First-principles data

r2SCAN+rVV10//rev-vdW-DF2 predicts that CCHCHCC(a) → CHCC(a) + CHC(a), NiAl(110), Al/Ni termination (remark: the same calculation in rev-vdW-DF2 missed its lab check) has an energy barrier for the surface reaction from the adsorbed initial state of 1.40 eV.
B2GP-PLYP-D3(BJ)//ωB97X-D3(BJ) predicts that the gas-phase dissociative ionization e⁻ + InMe2(nPr) → InMe2⁺ + nPr + 2 e⁻ (remark: not checked against measurements) has a thermochemical threshold Eth(0 K) of 8.27 eV.
RPBE//rev-vdW-DF2 gives H2 on H-precovered Ru(0001) (7.9 H/nm²) (1.02 nm² of surface per periodic cell) (remark: the same calculation in rev-vdW-DF2 missed its lab check on clean surfaces) an adsorption energy E_ads (negative = bound) of -0.28 eV.
ωB97M-V//PBE0-D3(BJ) predicts that the gas-phase reaction cyclo[C(CH3)(SiH3)CHCHCHCH] → MeCp + SiH3 has a molar reaction enthalpy at 298 K of 279.1 kJ/mol.
RPBE//PBE0-D3(BJ) gives the gas-phase reaction SiCl2(CH3)2 → SiCl(CH2)(CH3) + HCl (remark: the same calculation in ωB97M-V missed its lab check on main-group barriers; the saddle lies below the separated products) an activation enthalpy at 298 K (one step) of 285.8 kJ/mol.
r2SCAN meta-GGA predicts that Hg on Hf's site in monoclinic HfO2 in P21/c (charge -2) (remark: such values missed their lab check) has an initial-state O 1s core-level shift (CLS, binding-energy scale) from pristine bulk for one atom in the shell 2.5 Å from the defect center, higher in value of the shell's 2 site classes of -0.78 eV, a ΔEB(O 1s) w.r.t. perfect bulk (initial-state approx., 1 atom, 3.6 Å from defect center) of -0.43 eV and a ΔEB(O 1s) w.r.t. perfect bulk (initial-state approx., 1 atom, 4.6 Å from defect center) of -0.60 eV.
r2SCAN meta-GGA gives a Zn atom (bonded to 4 O; 3.93 Å from the defect) at interstitial H (charge -1; as H on metal; nearest metals Zn at 1.7 Å, In at 1.7 Å, Zn at 2.5 Å, In at 3.1 Å and In at 3.3 Å) in amorphous phase of In-Ga-Zn-O with 5:1:3 cation stoichiometry (remark: such values missed their lab check; a learned potential made the glass; usually not the lowest form at this charge) a QCC C_Q for Zn-67 of -24.1 MHz and an EFG tensor asymmetry of 0.78.
r2SCAN+rVV10//rev-vdW-DF2 gives CCHCHCCHC(C)O* dissociation into CCHCHCCHCO* and C* on Rh(211) (remark: the same calculation in rev-vdW-DF2 missed its lab check; the slab's lower magnetic state isn't used) an energy barrier for the surface reaction from the adsorbed initial state of 0.74 eV.
HSE06 hybrid DFT gives wurtzite Zn0.67Mg0.33O with S on 4.17% of the anion sites (stress-free, one quasi-random Zn32Mg16O46S2 cell, single domain) (remark: not checked against measurements) a second-order elastic constant C11 of 202 GPa, a second-order elastic constant C12 of 110 GPa, a second-order elastic constant C13 of 96 GPa, a second-order elastic constant C33 of 191 GPa and a second-order elastic constant C44 of 46 GPa.
r2SCAN + Boltzmann transport with a constant relaxation time predicts that Lu3Pd2Ga9 in Immm (r2SCAN-optimized geometry with lattice parameters a < b < c) (remark: this method missed its lab check on Hall coefficients for a constant mean free path; a component's sign depends on the scattering that is assumed) has a low-field ordinary Hall constant at 295 K for a field applied along the a direction (positive if hole-like) of 6.03 ×10⁻¹⁰ m³/C, an ordinary low-field Hall coefficient RH for B ∥ b at 295 K (negative for electrons) of 4.58 ×10⁻¹⁰ m³/C, an ordinary weak-field Hall coefficient at 295 K with the field along the c axis (negative for electron-like carriers) of 5.10 ×10⁻¹⁰ m³/C and an ordinary Hall coefficient R0 in the weak-field limit at 295 K, averaged over directions (negative for electron-like carriers) of 5.24 ×10⁻¹⁰ m³/C.
HSE06 ΔSCF on r2SCAN geometries gives an O atom (neighbours Ga at 1.89 Å (which has 5 O), Zn at 2.11 Å (5 O), In at 2.14 Å (5 O), In at 2.29 Å (5 O); 2.58 Å from the defect) at an O vacancy holding one H (charge +1; as H on metal; the missing O was bonded to 3 In and 1 Zn; nearest metals Zn at 1.8 Å, In at 2.2 Å, In at 2.3 Å, In at 2.5 Å and Zn at 3.0 Å) in amorphous InGaZnO4 (remark: not checked against measurements; a learned potential made the glass; without the cell's charged background, about 0.2 eV higher per unit of positive charge) an O 1s core-level shift (CLS) from the mean O binding energy in the pristine film of 0.28 eV.
rev-vdW-DF2//r2SCAN+rVV10 predicts that the reaction Mo(CO)6 → Mo(CO)5* + CO* at a full inhibitor layer of thiophene (bound by thiophene → C4H4S*; 2.7 per nm²), less one molecule per cell, on bare W(110) (1.48 nm² cell) (remark: not checked against measurements; other bonds change too) has an energy change of reaction from isolated reactants to adsorbed products of -3.48 eV.
r2SCAN-D4/SMD//B3LYP-D4 predicts that acid hydrolysis of the Si–N bond in the silicon nitride cluster model Si(NHSiH3)3-NH2 by H3O⁺ in aqueous solution (3 additional explicit water molecules, 1 M etchant, associative mechanism) (remark: this method missed its lab check) has a Gibbs free energy of the reactant complex relative to the separated reactants at 25 °C of -14.0 kJ/mol, a free energy of the Si–O bond-forming transition state TS1 relative to the isolated reactants at 25 °C of 17.2 kJ/mol, a ΔG of the adduct intermediate with respect to the separate reactants at 25 °C of 0.2 kJ/mol, a free energy of the second transition state (Si–N bond breaking and hydrogen transfer) with respect to the isolated reactants at 25 °C of 13.3 kJ/mol and a G(product complex) − G(separated reactants) at 25 °C of -75.4 kJ/mol.
HSE06 hybrid DFT gives an O vacancy near the interface of amorphous Al2O3 on amorphous InGa3Zn2O8 (6.3 Å into the amorphous InGa3Zn2O8 from interface 1, at a site bonded to 1 Ga + 2 In + 1 Zn) (remark: one site in one model) a total spin magnetic moment (q = +2) of 0.00 Bohr magnetons and a shortest Ga-Zn distance across the vacancy in charge state +2 of 3.07 Å.
r2SCAN+rVV10 predicts that SiH3Cl/fluorinated α-Al2O3(0001) (15.3 bridging F nm⁻²) (adsorbed as the whole molecule, 0.73 per square nanometre) (remark: not checked against measurements) has an adsorption energy (negative if bound) of -0.23 eV.
PBEsol (partly with r2SCAN force constants) + T-matrix and Boltzmann transport gives a substitutional Pb atom in diamond-cubic Ge (N_defect = 1E+20 cm-3, zero defect charge) (remark: the same calculation in r2SCAN missed its lab check; the host's gap nearly or wholly closes in this functional) a loss of lattice thermal conductivity (LTC) at 300 K of 39 % and an added lattice thermal resistivity Δ(1/κL) at 300 K of 13 m K/kW.
ωB97X-D3(BJ) gives the reactant complex of the gas-phase silylation Cu(Me-amd) + Si2H6 → Cu(SiH3) + SiH3N(C(CH3)(NCH3))(CH3) (singlet; Me-amd: N,N'-dimethylacetamidinate) a molar entropy at 298 K and 1 bar referenced to the isolated reactants of -156.1 J/(mol K), a length of the additional Cu-Si bond between the two reactants of 2.25 Å, a Cu-Si Mayer bond order (extra bond between the reactants) of 0.67 and a total Hirshfeld charge of the reactant 1 fragment of 0.11 e.
DFT (PBEsol) predicts that the Al vacancy on Al/Ti-terminated L10 TiAl(101) (ideal bulk-truncated surface) (remark: the same calculation in r2SCAN missed its lab check on pure metals' adatoms; its lowest form is Ti vacancy plus Ti on Al's site; a lower path may exist; may include the magnetism of the slab's underside; uses lower magnetic states in which it wasn't relaxed) has an activation energy for migration along [010] of 1.07 eV, a diffusion activation energy parallel to [010], including the defect formation energy, for the stoichiometric crystal at 300 °C of 2.38 eV, a transition-state energy above the lowest-lying metastable state on the migration path along [010] of 0.87 eV, an Em⊥, migration barrier perpendicular to the [010] direction of 3.08 eV, a Q⊥ (E_f + Em) for diffusion perpendicular to [010], stoichiometric crystal at 300 °C of 4.39 eV and an Em across [010] (from the lowest metastable state on the path) of 2.88 eV.
transition-state theory on r2SCAN+rVV10 predicts that the reaction Si-O + H2O → Si-OH + H-O of one molecule with one Si-O bond in Al2SiO5 (amorphous) (one typical bond, r = 1.6 Å, θ(Si–O–Si) = 137°, nearest neighbors of attacked Si: 4 O, of leaving O: 2 Si) (remark: not checked against measurements; a learned potential made the glass; other bonds change too; may be several orders of magnitude too high; the search is unsure in glasses with a metal; rough, as the saddle's unstable mode wasn't resolved; the attacked bond doesn't fully break; a higher saddle may lie on the way; no tunnelling or back reaction) has a lg r at 25 °C (reaction frequency r per bond in s⁻¹, gas uptake equilibrated at 1 bar) of -25.2.
transition-state theory on HSE06-D3(BJ)//r2SCAN+rVV10 predicts that HfCl4 adsorbed on a full inhibitor layer of butanethiol (bound by BuSH + OH* → C4H9S* + H2O; 2.7 per nm²) on amorphous TiO2 surface with an OH density of 4.1 nm⁻² (1.46 nm² surface unit cell, gas-phase pressure of 10 Pa) (remark: not checked against measurements; one patch of a glass that a learned potential made; with estimated vibrations) has a common logarithm of the fraction of sites occupied by the intact molecule at equilibrium at 250 °C, disregarding reactions of 0.0.
ωB97X-D3(BJ) gives gaseous InCl3(PH3)⁺ (doublet, in loosely held pieces, cation of: trichloro(phosphine)indium) (remark: DFT may falsely share the charge between the ion's pieces) a stockholder (Hirshfeld) charge on In of 0.75 e, a lowest Cl Hirshfeld atomic charge of -0.15 e, a most positive Hirshfeld charge on a single Cl atom of -0.07 e, an In Hirshfeld spin population of 0.01, a lowest Hirshfeld spin population on a single Cl atom of 0.00 and a maximum Hirshfeld spin population on a single Cl atom of 0.26.
LAK on r2SCAN geometries gives an O atom (bonded to 1 In, 2 Ga and 1 Zn; to 1 In and 2 Ga without the defect; 4.00 Å from the defect) at an O vacancy holding one H (charge -1; as H on metal; the missing O was bonded to 2 Ga and 1 Zn; nearest metals Ga at 1.6 Å, Zn at 2.0 Å, In at 3.0 Å, Zn at 3.2 Å and Zn at 3.4 Å) in amorphous phase of In-Ga-Zn-O with 1:1:2 cation stoichiometry (remark: such values missed their lab check; a learned potential made the glass; it may ionize in a larger cell; metals trap two of the electrons, and in HSE06 such forms are almost never as stable as charge +1; includes a lasting rearrangement of the glass; the sign means little, as η is near 1) a ¹⁷O quadrupole coupling C_Q (eQV_zz/h) of -3.77 MHz.
r2SCAN+rVV10 predicts that an uncharged 180° domain wall in an NbOI2-type monolayer of NbOCl2 (started between two pairs of chains, two walls per 2 cells) (remark: not checked against measurements; the wall may be at a saddle, and functionals differ widely) has a wall line energy γDW (negative values indicate a preference for stripes) of 0.08 meV/Å and a max. polar off-centering between DWs divided by the monodomain value of 1.
DFT (PBEsol) gives LaLuO3 with the perovskite structure (stress-free Pnma structure) (remark: not checked against measurements) a lowest zone-centre optical mode frequency (20-atom cell, LO–TO splitting neglected) of 77 cm-1 and a highest optical phonon frequency at q = 0 (20-atom cell, no non-analytical correction) of 638 cm-1.
PBEsol on rescaled r2SCAN geometries predicts that a free-standing wire, 1.33 nm across and running along [111], of RuAl in Pm-3m (Al27Ru27 per period, 54 atoms in total) (remark: functionals differ widely on its moments) has a max. site magnetic moment of 0.00 Bohr magnetons.
CCSD(T)//PBE0-D3(BJ) predicts that the gas-phase reaction HiPr-amd → CH3CH(CH3)NC(CH3)NC(CH3)CH3 + H2 (HiPr-amd: N,N'-diisopropylacetamidine) (remark: not checked against measurements) has a molar reaction enthalpy at 298 K of 97.3 kJ/mol.
ωB97M-V//ωB97X-D3(BJ) gives the gas-phase dissociation AlMe(SiMe3)⁻ → AlMe + SiMe3⁻ (remark: not checked against measurements) a dissociation energy at 0 K of 1.50 eV.
r2SCAN+rVV10 gives the C2H4–graphene adsorption complex (freestanding sheet) (adsorbed as the whole molecule, 0.77 per square nanometre) an E_def,surf of 0.00 eV, a deformation energy of the adsorbate of 0.00 eV, an interaction energy of the deformed adsorbate and surface of -0.20 eV, a nonlocal dispersion contribution to the adsorption energy of -0.12 eV, an adsorption-induced change in zero-point energy of 0.02 eV and a top harmonic vibrational wavenumber of the adsorbate of 3217 cm-1.
HSE06-D3(BJ)//r2SCAN+rVV10 gives the reaction O-H* + HfCp(NMe2)3 → O-Hf(NMe2)3* + CpH (HfCp(NMe2)3 = (cyclopentadienyl)tris(dimethylamido)hafnium) on methylated amorphous SiO2 (a model of SiOCH), with 2.8 Si-CH3 and 1.4 OH per nm² (1.45 nm² cell) (remark: not checked against measurements; one patch of a glass that a learned potential made; the slab may have a lower form) an overall reaction energy, separated reactants to separated products of -0.91 eV.
PBE0-D3(BJ)//ωB97X-D3(BJ) predicts that the gas-phase reaction Mo(cyclo[CH2CHCHCHCHCHCH])(CO)2 + Si(NH2)4 → MoH(cyclo[CH2CHCHCHCHCHCH])(NHSi(NH2)3)(CO)2 (second reactant: a molecular model of an amino group; surface modeled: silicon nitride) (remark: not checked against measurements) has a singlet TS enthalpy relative to isolated reactants (T = 298 K) of 15.1 kJ/mol.
ωB97M-V//ωB97X-D3(BJ) predicts that the gas-phase electron-impact dissociative ionization e + MoH(CO)5 → Mo(CO)5⁺ + H + 2e (remark: not checked against measurements) has a thermochemical threshold Eth(0 K) of 9.59 eV.
r2SCAN meta-GGA predicts that vacancy-trapped fluorine in Pt in Fm-3m (equilibrium vacancies, 1 bar F2, compound formation excluded) (remark: not checked against measurements; run without spin, though r2SCAN would give the crystal moments) has a log₁₀ solubility of F (F/host atomic ratio) at 100 °C of -7.0, a log₁₀ solubility of F (F/host atomic ratio) at 400 °C of -5.3 and a log₁₀ solubility of F (F/host atomic ratio) at 800 °C of -4.4.